DFT results

compound; space group; case; functional; result
rock-salt ThN; Fm-3m; wavelength: 633, thickness: 10; r²SCAN; "lowest plasma energy Ep over electric-field directions 6.67 eV; ωp,mid/ωp,max (principal values) 1; energy width ΔE of the transparent range above the lowest plasmon resonance 0.00 eV; reflectivity R(λ = 633 nm) 67 %; negative of the ratio of the real to the imaginary part of the permittivity at 633 nm 1.31; lightness L* 80"
NiAlSi; P4/nmm; -; r²SCAN; "lowest plasma energy Ep over electric-field directions 6.03 eV; ωp,mid/ωp,max (principal values) 1; α_sol (flat surface) 35 %; T_vis (daylight, 10 nm thick film) 53 %; negative of the ratio of the real to the imaginary part of the permittivity at 800 nm 2.50; reflectivity R(λ = 800 nm) 83 %"